DFT results

We ran HSE06 on a W–vacancy defect pair (WHf–VO) in HfZrO4 (hafnium zirconium oxide) (space group Pc, no. 7) (polar orthorhombic phase, Hf and Zr in alternate (001) planes, charge +3, spin 1/2, on the O site with 2 Hf and 2 Zr at a mean 2.19 Å, about C1 symmetry, nucleus: Zr with 7 O at 2.03 to 2.32 Å, 3.4 Å from the atom with the most spin) (remark: hardly checked against measurements for such a metal; the isotropic part is numerically unsure by about 3 MHz; the isotropic part lacks core polarization) and found that its a_iso(⁹¹Zr) is -25.0 MHz.
We ran PBEsol on HSE06 geometries on a C–F defect pair (CO–FO) in monoclinic ZrO2 (space group P2_1/c, no. 14) (charge 0, spin 1/2, on the O site with 4 Zr at a mean 2.21 Å and the O site with 3 Zr at a mean 2.09 Å, about C1 symmetry, nucleus: Zr with 5 O at 2.09 to 2.17 Å, 1 F at 2.22 Å and 1 C at 2.24 Å, 2.24 Å from the atom with the most spin) (remark: this charge is never the stable one; the isotropic part is numerically unsure by about 3 MHz; the isotropic part lacks core polarization) and found that its a_iso(⁹¹Zr) is -36.9 MHz.